DFT results

DFT-PBEsol predicts that Ga₂BiTe (P4/mmm) (face: (1 0 4)) has a ⟨γ⟩_Wulff of 0.33 J/m^2, a flatness of the equilibrium crystal shape of 1, an elongation of the Wulff shape of 1.01, a formation energy ΔEf for a 5 nm crystallite of 0.019 eV atom⁻¹ and an area fraction of {104} facets in the Wulff shape of 0.0 %. DFT (r2SCAN) predicts that Zr4NiP (I422) has a ⟨γ⟩_Wulff of 1.88 J/m^2, a flatness of the equilibrium crystal shape of 1.02, an elongation of the Wulff shape of 1, a sphericity (Wulff construction) of 0.97 and a formation energy ΔEf for a 5 nm crystallite of -0.480 eV atom⁻¹. DFT (r2SCAN) predicts that La2(CN2)3 (R-3c) has a ⟨γ⟩_Wulff of 0.43 J/m^2, a fraction of the Wulff shape covered by the predominant {hkl} family of 98 %, a flatness of the equilibrium crystal shape of 1, an elongation of the Wulff shape of 1.78 and a formation energy ΔEf for a 5 nm crystallite of -0.793 eV atom⁻¹. DFT (r2SCAN) gives gadolinium indate (GdInO₃) (P6₃/mmc) (face: (1 0 10)) a ⟨γ⟩_Wulff of 1.31 J/m^2, a flatness of the equilibrium crystal shape of 1, an elongation of the Wulff shape of 1.34 and a formation energy ΔEf for a 5 nm crystallite of -2.622 eV atom⁻¹. DFT-PBEsol gives rock-salt ZrN (Fm-3m) a ⟨γ⟩_Wulff of 1.637 J/m^2, a fraction of the Wulff shape covered by the predominant {hkl} family of 99 %, a flatness of the equilibrium crystal shape of 1, an elongation of the Wulff shape of 1 and a formation energy ΔEf for a 5 nm crystallite of -1.754 eV atom⁻¹. DFT (r2SCAN) gives antiperovskite Sc₃InN a ⟨γ⟩_Wulff of 1.60 J/m^2, a fraction of the Wulff shape covered by the predominant {hkl} family of 60 %, a flatness of the equilibrium crystal shape of 1, an elongation of the Wulff shape of 1, a sphericity (Wulff construction) of 0.93 and a formation energy ΔEf for a 5 nm crystallite of -1.044 eV atom⁻¹. DFT (r2SCAN) predicts that Ti₂Ta₃Mo₄ (I4/mmm) has a ⟨γ⟩_Wulff of 2.25 J/m^2, a fraction of the Wulff shape covered by the predominant {hkl} family of 38.2 %, a flatness of the equilibrium crystal shape of 1.64, an elongation of the Wulff shape of 1, a sphericity (Wulff construction) of 0.88 and a formation energy ΔEf for a 5 nm crystallite of 0.183 eV atom⁻¹. r2SCAN+rVV10 predicts that In₃Te₂Se₂ (R3̄m) has a ⟨γ⟩_Wulff of 0.248 J/m^2, a fraction of the Wulff shape covered by the predominant {hkl} family of 49 %, a flatness of the equilibrium crystal shape of 2.2, an elongation of the Wulff shape of 1, a sphericity (Wulff construction) of 0.81 and a formation energy ΔEf for a 5 nm crystallite of -0.436 eV atom⁻¹. r2SCAN+rVV10 predicts that Sr2CeO4 (Pbam) has a ⟨γ⟩_Wulff of 1.10 J/m^2, a fraction of the Wulff shape covered by the predominant {hkl} family of 31 %, a flatness of the equilibrium crystal shape of 1.005, an elongation of the Wulff shape of 1.17, a sphericity (Wulff construction) of 0.93 and a formation energy ΔEf for a 5 nm crystallite of -3.245 eV atom⁻¹. r2SCAN+rVV10 gives Sc₂MgO (P6₃/mmc) a ⟨γ⟩_Wulff of 1.26 J/m^2, a fraction of the Wulff shape covered by the predominant {hkl} family of 49 %, a flatness of the equilibrium crystal shape of 1, an elongation of the Wulff shape of 1.08, a sphericity (Wulff construction) of 0.96 and a formation energy ΔEf for a 5 nm crystallite of -1.425 eV atom⁻¹. DFT-PBEsol predicts that LaFe2Ge2 (I4/mmm) has a ⟨γ⟩_Wulff of 1.60 J/m^2, a fraction of the Wulff shape covered by the predominant {hkl} family of 48 %, a flatness of the equilibrium crystal shape of 1.38, an elongation of the Wulff shape of 1, a sphericity (Wulff construction) of 0.93 and a formation energy ΔEf for a 5 nm crystallite of -0.281 eV atom⁻¹. DFT (r2SCAN) gives Ti3MoGa2 (P-3m1) a ⟨γ⟩_Wulff of 2.29 J/m^2, a fraction of the Wulff shape covered by the predominant {hkl} family of 27 %, a flatness of the equilibrium crystal shape of 1.024, an elongation of the Wulff shape of 1, a sphericity (Wulff construction) of 0.97 and a formation energy ΔEf for a 5 nm crystallite of -0.229 eV atom⁻¹.